Calculated properties

Within Boltzmann equation in PET-MAD, on a structure that the potential relaxed and DFT didn't, GeIn2N4Zn (Pmn21, no. 31) (temperature: 300, grain: 20) is found to have a coherence fraction κC/κL at 300 K (MLIP, BTE) of 0.00 %, a MLIP-BTE ratio of four-phonon to total scattering for heat-conducting modes at T = 300 K of 4.0 %, a phonon mean free path at 50% cumulative lattice thermal conductivity at 300 K (BTE, machine-learning potential) of 263.8 nm, an a-axis lattice thermal conductivity at 300 K (BTE, machine-learned potential) of 33.73 W/m-K, a BTE-calculated LTC along the b axis at 300 K using a machine-learning force field (MLFF) of 35.64 W/m-K and a c-axis κ_lat at 300 K from Boltzmann transport with a machine-learned force field of 37.42 W/m-K.
Within Boltzmann equation in PET-MAD, on a structure that the potential relaxed and DFT didn't, K4Ag2InAlAs4 (C2/m) (temperature: 300) is found to have a coherence fraction κC/κL at 300 K (MLIP, BTE) of 27.00 %, a MLIP-BTE ratio of four-phonon to total scattering for heat-conducting modes at T = 300 K of 14.0 %, a phonon mean free path at 50% cumulative lattice thermal conductivity at 300 K (BTE, machine-learning potential) of 14.4 nm, an a-axis lattice thermal conductivity at 300 K (BTE, machine-learned potential) of 0.51 W/m-K, a BTE-calculated LTC along the b axis at 300 K using a machine-learning force field (MLFF) of 0.87 W/m-K and a c-axis κ_lat at 300 K from Boltzmann transport with a machine-learned force field of 0.51 W/m-K.
Within Boltzmann equation in PET-MAD, on a structure that the potential relaxed and DFT didn't, CaLi2O4Si (I-42m, no. 121) (temperature: 300) is found to have a coherence fraction κC/κL at 300 K (MLIP, BTE) of 5.12 %, a MLIP-BTE ratio of four-phonon to total scattering for heat-conducting modes at T = 300 K of 11.9 %, a phonon mean free path at 50% cumulative lattice thermal conductivity at 300 K (BTE, machine-learning potential) of 19.5 nm, an a-axis lattice thermal conductivity at 300 K (BTE, machine-learned potential) of 8.49 W/m-K, a BTE-calculated LTC along the b axis at 300 K using a machine-learning force field (MLFF) of 8.49 W/m-K and a c-axis κ_lat at 300 K from Boltzmann transport with a machine-learned force field of 5.37 W/m-K.
Within Boltzmann equation in PET-OMAD, on a structure that the potential relaxed and DFT didn't, AgCs2Te4V (Fddd, no. 70) (temperature: 300) is found to have a coherence fraction κC/κL at 300 K (MLIP, BTE) of 36.00 %, a MLIP-BTE ratio of four-phonon to total scattering for heat-conducting modes at T = 300 K of 22.0 %, a phonon mean free path at 50% cumulative lattice thermal conductivity at 300 K (BTE, machine-learning potential) of 3.2 nm, an a-axis lattice thermal conductivity at 300 K (BTE, machine-learned potential) of 0.36 W/m-K, a BTE-calculated LTC along the b axis at 300 K using a machine-learning force field (MLFF) of 0.20 W/m-K and a c-axis κ_lat at 300 K from Boltzmann transport with a machine-learned force field of 0.17 W/m-K.
As8Ba11BiGa (Iba2, no. 45) (temperature: 300) was studied in Boltzmann equation in PET-MAD, on a structure that the potential relaxed and DFT didn't, where its coherence fraction κC/κL at 300 K (MLIP, BTE) equals 54.92 %, its MLIP-BTE ratio of four-phonon to total scattering for heat-conducting modes at T = 300 K equals 10.4 %, its phonon mean free path at 50% cumulative lattice thermal conductivity at 300 K (BTE, machine-learning potential) equals 18.1 nm, its a-axis lattice thermal conductivity at 300 K (BTE, machine-learned potential) equals 0.40 W/m-K, its BTE-calculated LTC along the b axis at 300 K using a machine-learning force field (MLFF) equals 0.36 W/m-K and its c-axis κ_lat at 300 K from Boltzmann transport with a machine-learned force field equals 0.37 W/m-K.
TlBiTe2 (R3m) (temperature: 300) was studied in Boltzmann equation in PET-MAD, on a structure that the potential relaxed and DFT didn't, where its coherence fraction κC/κL at 300 K (MLIP, BTE) equals 12.72 %, its MLIP-BTE ratio of four-phonon to total scattering for heat-conducting modes at T = 300 K equals 18.8 %, its phonon mean free path at 50% cumulative lattice thermal conductivity at 300 K (BTE, machine-learning potential) equals 6.7 nm, its a-axis lattice thermal conductivity at 300 K (BTE, machine-learned potential) equals 0.70 W/m-K, its BTE-calculated LTC along the b axis at 300 K using a machine-learning force field (MLFF) equals 0.70 W/m-K and its c-axis κ_lat at 300 K from Boltzmann transport with a machine-learned force field equals 0.55 W/m-K.
F2Mg (P42/mnm, no. 136) (temperature: 300, grain: 20) was studied in Boltzmann equation in PET-MAD, on a structure that the potential relaxed and DFT didn't, where its coherence fraction κC/κL at 300 K (MLIP, BTE) equals 1.72 %, its MLIP-BTE ratio of four-phonon to total scattering for heat-conducting modes at T = 300 K equals 8.1 %, its phonon mean free path at 50% cumulative lattice thermal conductivity at 300 K (BTE, machine-learning potential) equals 15.2 nm, its a-axis lattice thermal conductivity at 300 K (BTE, machine-learned potential) equals 19.15 W/m-K, its BTE-calculated LTC along the b axis at 300 K using a machine-learning force field (MLFF) equals 19.15 W/m-K and its c-axis κ_lat at 300 K from Boltzmann transport with a machine-learned force field equals 29.85 W/m-K. As measured, F2Mg (P42/mnm) has a thermal conductivity of 21 W/(m K) (single crystal, in the basal plane) and a thermal conductivity of 0.21 W/(cm K) (single crystal, along c, at 273 or 293 K).
Within Boltzmann equation in PET-MAD, on a structure that the potential relaxed and DFT didn't, BNaO2 (R-3c, no. 167) (temperature: 300) is found to have a coherence fraction κC/κL at 300 K (MLIP, BTE) of 40.00 %, a MLIP-BTE ratio of four-phonon to total scattering for heat-conducting modes at T = 300 K of 19.0 %, a phonon mean free path at 50% cumulative lattice thermal conductivity at 300 K (BTE, machine-learning potential) of 3.3 nm, an a-axis lattice thermal conductivity at 300 K (BTE, machine-learned potential) of 1.22 W/m-K, a BTE-calculated LTC along the b axis at 300 K using a machine-learning force field (MLFF) of 1.22 W/m-K and a c-axis κ_lat at 300 K from Boltzmann transport with a machine-learned force field of 1.00 W/m-K.
Ga2N4ZnZr (P3m1, no. 156) (temperature: 300) was studied in Boltzmann equation in PET-MAD, on a structure that the potential relaxed and DFT didn't, where its coherence fraction κC/κL at 300 K (MLIP, BTE) equals 0.95 %, its MLIP-BTE ratio of four-phonon to total scattering for heat-conducting modes at T = 300 K equals 6.4 %, its phonon mean free path at 50% cumulative lattice thermal conductivity at 300 K (BTE, machine-learning potential) equals 43.8 nm, its a-axis lattice thermal conductivity at 300 K (BTE, machine-learned potential) equals 24.73 W/m-K, its BTE-calculated LTC along the b axis at 300 K using a machine-learning force field (MLFF) equals 24.73 W/m-K and its c-axis κ_lat at 300 K from Boltzmann transport with a machine-learned force field equals 12.65 W/m-K.
Within Boltzmann equation in PET-MAD, on a structure that the potential relaxed and DFT didn't, O6RhTeY (P312, no. 149) (temperature: 300) is found to have a coherence fraction κC/κL at 300 K (MLIP, BTE) of 1.13 %, a MLIP-BTE ratio of four-phonon to total scattering for heat-conducting modes at T = 300 K of 3.1 %, a phonon mean free path at 50% cumulative lattice thermal conductivity at 300 K (BTE, machine-learning potential) of 48.7 nm, an a-axis lattice thermal conductivity at 300 K (BTE, machine-learned potential) of 14.95 W/m-K, a BTE-calculated LTC along the b axis at 300 K using a machine-learning force field (MLFF) of 14.95 W/m-K and a c-axis κ_lat at 300 K from Boltzmann transport with a machine-learned force field of 9.77 W/m-K.
Within Boltzmann equation in PET-MAD, on a structure that the potential relaxed and DFT didn't, Al4GeO8 (P-4m2) (temperature: 300) is found to have a coherence fraction κC/κL at 300 K (MLIP, BTE) of 1.16 %, a MLIP-BTE ratio of four-phonon to total scattering for heat-conducting modes at T = 300 K of 1.8 %, a phonon mean free path at 50% cumulative lattice thermal conductivity at 300 K (BTE, machine-learning potential) of 94.8 nm, an a-axis lattice thermal conductivity at 300 K (BTE, machine-learned potential) of 30.89 W/m-K, a BTE-calculated LTC along the b axis at 300 K using a machine-learning force field (MLFF) of 30.89 W/m-K and a c-axis κ_lat at 300 K from Boltzmann transport with a machine-learned force field of 27.28 W/m-K.
Within Boltzmann equation in PET-MAD, on a structure that the potential relaxed and DFT didn't, CaInLiP2 (P3m1, no. 156) (temperature: 300) is found to have a coherence fraction κC/κL at 300 K (MLIP, BTE) of 1.04 %, a MLIP-BTE ratio of four-phonon to total scattering for heat-conducting modes at T = 300 K of 5.5 %, a phonon mean free path at 50% cumulative lattice thermal conductivity at 300 K (BTE, machine-learning potential) of 65.8 nm, an a-axis lattice thermal conductivity at 300 K (BTE, machine-learned potential) of 6.43 W/m-K, a BTE-calculated LTC along the b axis at 300 K using a machine-learning force field (MLFF) of 6.43 W/m-K and a c-axis κ_lat at 300 K from Boltzmann transport with a machine-learned force field of 4.48 W/m-K.
CuLaO2 (R-3m, no. 166) (temperature: 300, grain: 50) was studied in Boltzmann equation in PET-MAD, on a structure that the potential relaxed and DFT didn't, where its coherence fraction κC/κL at 300 K (MLIP, BTE) equals 0.83 %, its MLIP-BTE ratio of four-phonon to total scattering for heat-conducting modes at T = 300 K equals 18.9 %, its phonon mean free path at 50% cumulative lattice thermal conductivity at 300 K (BTE, machine-learning potential) equals 158.4 nm, its a-axis lattice thermal conductivity at 300 K (BTE, machine-learned potential) equals 14.12 W/m-K, its BTE-calculated LTC along the b axis at 300 K using a machine-learning force field (MLFF) equals 14.12 W/m-K and its c-axis κ_lat at 300 K from Boltzmann transport with a machine-learned force field equals 16.28 W/m-K.
Within Boltzmann equation in PET-MAD, on a structure that the potential relaxed and DFT didn't, PdPtS2 (Pmmm, no. 47) (temperature: 300) is found to have a coherence fraction κC/κL at 300 K (MLIP, BTE) of 0.00 %, a MLIP-BTE ratio of four-phonon to total scattering for heat-conducting modes at T = 300 K of 8.0 %, a phonon mean free path at 50% cumulative lattice thermal conductivity at 300 K (BTE, machine-learning potential) of 133.3 nm, an a-axis lattice thermal conductivity at 300 K (BTE, machine-learned potential) of 41.14 W/m-K, a BTE-calculated LTC along the b axis at 300 K using a machine-learning force field (MLFF) of 55.38 W/m-K and a c-axis κ_lat at 300 K from Boltzmann transport with a machine-learned force field of 36.83 W/m-K.
Al4O12Sc2W (R-3, no. 148) (temperature: 300) was studied in Boltzmann equation in PET-MAD, on a structure that the potential relaxed and DFT didn't, where its coherence fraction κC/κL at 300 K (MLIP, BTE) equals 11.57 %, its MLIP-BTE ratio of four-phonon to total scattering for heat-conducting modes at T = 300 K equals 2.5 %, its phonon mean free path at 50% cumulative lattice thermal conductivity at 300 K (BTE, machine-learning potential) equals 24.8 nm, its a-axis lattice thermal conductivity at 300 K (BTE, machine-learned potential) equals 7.07 W/m-K, its BTE-calculated LTC along the b axis at 300 K using a machine-learning force field (MLFF) equals 7.07 W/m-K and its c-axis κ_lat at 300 K from Boltzmann transport with a machine-learned force field equals 5.84 W/m-K.
AgAuNa2O4 (P2/m, no. 10) (temperature: 300) was studied in Boltzmann equation in PET-MAD, on a structure that the potential relaxed and DFT didn't, where its coherence fraction κC/κL at 300 K (MLIP, BTE) equals 2.25 %, its MLIP-BTE ratio of four-phonon to total scattering for heat-conducting modes at T = 300 K equals 10.4 %, its phonon mean free path at 50% cumulative lattice thermal conductivity at 300 K (BTE, machine-learning potential) equals 29.8 nm, its a-axis lattice thermal conductivity at 300 K (BTE, machine-learned potential) equals 2.85 W/m-K, its BTE-calculated LTC along the b axis at 300 K using a machine-learning force field (MLFF) equals 32.56 W/m-K and its c-axis κ_lat at 300 K from Boltzmann transport with a machine-learned force field equals 4.47 W/m-K.
ZrTiRu2Te2 (P-4m2) (temperature: 300) was studied in Boltzmann equation in PET-MAD, on a structure that the potential relaxed and DFT didn't, where its coherence fraction κC/κL at 300 K (MLIP, BTE) equals 1.00 %, its MLIP-BTE ratio of four-phonon to total scattering for heat-conducting modes at T = 300 K equals 4.0 %, its phonon mean free path at 50% cumulative lattice thermal conductivity at 300 K (BTE, machine-learning potential) equals 39.4 nm, its a-axis lattice thermal conductivity at 300 K (BTE, machine-learned potential) equals 11.89 W/m-K, its BTE-calculated LTC along the b axis at 300 K using a machine-learning force field (MLFF) equals 11.89 W/m-K and its c-axis κ_lat at 300 K from Boltzmann transport with a machine-learned force field equals 9.53 W/m-K.
Within Boltzmann equation in PET-MAD, on a structure that the potential relaxed and DFT didn't, Mg2N3V (Imm2, no. 44) (temperature: 300) is found to have a coherence fraction κC/κL at 300 K (MLIP, BTE) of 0.33 %, a MLIP-BTE ratio of four-phonon to total scattering for heat-conducting modes at T = 300 K of 3.6 %, a phonon mean free path at 50% cumulative lattice thermal conductivity at 300 K (BTE, machine-learning potential) of 89.8 nm, an a-axis lattice thermal conductivity at 300 K (BTE, machine-learned potential) of 71.14 W/m-K, a BTE-calculated LTC along the b axis at 300 K using a machine-learning force field (MLFF) of 49.98 W/m-K and a c-axis κ_lat at 300 K from Boltzmann transport with a machine-learned force field of 51.78 W/m-K.
BBa3N3 (P63/m, no. 176) (temperature: 300) was studied in Boltzmann equation in PET-MAD, on a structure that the potential relaxed and DFT didn't, where its coherence fraction κC/κL at 300 K (MLIP, BTE) equals 23.64 %, its MLIP-BTE ratio of four-phonon to total scattering for heat-conducting modes at T = 300 K equals 15.9 %, its phonon mean free path at 50% cumulative lattice thermal conductivity at 300 K (BTE, machine-learning potential) equals 3.9 nm, its a-axis lattice thermal conductivity at 300 K (BTE, machine-learned potential) equals 0.87 W/m-K, its BTE-calculated LTC along the b axis at 300 K using a machine-learning force field (MLFF) equals 0.87 W/m-K and its c-axis κ_lat at 300 K from Boltzmann transport with a machine-learned force field equals 1.48 W/m-K.
Within Boltzmann equation in PET-MAD, on a structure that the potential relaxed and DFT didn't, CdHgInNaTe4 (I-4, no. 82) (temperature: 300) is found to have a coherence fraction κC/κL at 300 K (MLIP, BTE) of 8.25 %, a MLIP-BTE ratio of four-phonon to total scattering for heat-conducting modes at T = 300 K of 26.8 %, a phonon mean free path at 50% cumulative lattice thermal conductivity at 300 K (BTE, machine-learning potential) of 30.4 nm, an a-axis lattice thermal conductivity at 300 K (BTE, machine-learned potential) of 0.90 W/m-K, a BTE-calculated LTC along the b axis at 300 K using a machine-learning force field (MLFF) of 0.90 W/m-K and a c-axis κ_lat at 300 K from Boltzmann transport with a machine-learned force field of 0.70 W/m-K.
Ba11GaAs9 (Iba2) (temperature: 300) was studied in Boltzmann equation in PET-MAD, on a structure that the potential relaxed and DFT didn't, where its coherence fraction κC/κL at 300 K (MLIP, BTE) equals 46.49 %, its MLIP-BTE ratio of four-phonon to total scattering for heat-conducting modes at T = 300 K equals 10.2 %, its phonon mean free path at 50% cumulative lattice thermal conductivity at 300 K (BTE, machine-learning potential) equals 22.7 nm, its a-axis lattice thermal conductivity at 300 K (BTE, machine-learned potential) equals 0.49 W/m-K, its BTE-calculated LTC along the b axis at 300 K using a machine-learning force field (MLFF) equals 0.44 W/m-K and its c-axis κ_lat at 300 K from Boltzmann transport with a machine-learned force field equals 0.47 W/m-K.
O5TiW (C2/m, no. 12) (temperature: 300) was studied in Boltzmann equation in PET-MAD, on a structure that the potential relaxed and DFT didn't, where its coherence fraction κC/κL at 300 K (MLIP, BTE) equals 8.41 %, its MLIP-BTE ratio of four-phonon to total scattering for heat-conducting modes at T = 300 K equals 8.1 %, its phonon mean free path at 50% cumulative lattice thermal conductivity at 300 K (BTE, machine-learning potential) equals 18.3 nm, its a-axis lattice thermal conductivity at 300 K (BTE, machine-learned potential) equals 4.07 W/m-K, its BTE-calculated LTC along the b axis at 300 K using a machine-learning force field (MLFF) equals 9.04 W/m-K and its c-axis κ_lat at 300 K from Boltzmann transport with a machine-learned force field equals 5.82 W/m-K.
Within Boltzmann equation in PET-MAD, on a structure that the potential relaxed and DFT didn't, Al2O5Sn (C2/m, no. 12) (temperature: 300, grain: 20) is found to have a coherence fraction κC/κL at 300 K (MLIP, BTE) of 3.10 %, a MLIP-BTE ratio of four-phonon to total scattering for heat-conducting modes at T = 300 K of 3.9 %, a phonon mean free path at 50% cumulative lattice thermal conductivity at 300 K (BTE, machine-learning potential) of 32.6 nm, an a-axis lattice thermal conductivity at 300 K (BTE, machine-learned potential) of 6.90 W/m-K, a BTE-calculated LTC along the b axis at 300 K using a machine-learning force field (MLFF) of 15.65 W/m-K and a c-axis κ_lat at 300 K from Boltzmann transport with a machine-learned force field of 11.76 W/m-K.
Within Boltzmann equation in PET-MAD, on a structure that the potential relaxed and DFT didn't, CaPt2Sb2Ti (I-42d, no. 122) (temperature: 300) is found to have a coherence fraction κC/κL at 300 K (MLIP, BTE) of 3.00 %, a MLIP-BTE ratio of four-phonon to total scattering for heat-conducting modes at T = 300 K of 4.0 %, a phonon mean free path at 50% cumulative lattice thermal conductivity at 300 K (BTE, machine-learning potential) of 62.3 nm, an a-axis lattice thermal conductivity at 300 K (BTE, machine-learned potential) of 3.23 W/m-K, a BTE-calculated LTC along the b axis at 300 K using a machine-learning force field (MLFF) of 3.23 W/m-K and a c-axis κ_lat at 300 K from Boltzmann transport with a machine-learned force field of 3.24 W/m-K.
Within Boltzmann equation in PET-MAD, on a structure that the potential relaxed and DFT didn't, Cd5Mg3S8 (P3m1, no. 156) (temperature: 300) is found to have a coherence fraction κC/κL at 300 K (MLIP, BTE) of 1.85 %, a MLIP-BTE ratio of four-phonon to total scattering for heat-conducting modes at T = 300 K of 19.4 %, a phonon mean free path at 50% cumulative lattice thermal conductivity at 300 K (BTE, machine-learning potential) of 41.1 nm, an a-axis lattice thermal conductivity at 300 K (BTE, machine-learned potential) of 9.87 W/m-K, a BTE-calculated LTC along the b axis at 300 K using a machine-learning force field (MLFF) of 9.87 W/m-K and a c-axis κ_lat at 300 K from Boltzmann transport with a machine-learned force field of 3.16 W/m-K.
HgGa2O4 (Fd-3m) (temperature: 300) was studied in Boltzmann equation in PET-MAD, on a structure that the potential relaxed and DFT didn't, where its coherence fraction κC/κL at 300 K (MLIP, BTE) equals 16.00 %, its MLIP-BTE ratio of four-phonon to total scattering for heat-conducting modes at T = 300 K equals 8.0 %, its phonon mean free path at 50% cumulative lattice thermal conductivity at 300 K (BTE, machine-learning potential) equals 3.9 nm, its a-axis lattice thermal conductivity at 300 K (BTE, machine-learned potential) equals 2.87 W/m-K, its BTE-calculated LTC along the b axis at 300 K using a machine-learning force field (MLFF) equals 2.87 W/m-K and its c-axis κ_lat at 300 K from Boltzmann transport with a machine-learned force field equals 2.87 W/m-K.